With DFT (r2SCAN), we obtain for the complex formed by tungsten replacing hafnium and interstitial oxygen in monoclinic HfO2 (in its lowest form at each charge) (remark: the supercell may bias an open shell's anisotropy; not checked against measurements) a ∂E^f/∂ε_biax, (001) plane, tensile ε > 0, q = -1, EF = VBM of 129 meV/% and a strain derivative of the defect formation energy under uniaxial tension along [100], charge state -1, Fermi level at the VBM of 55 meV/%.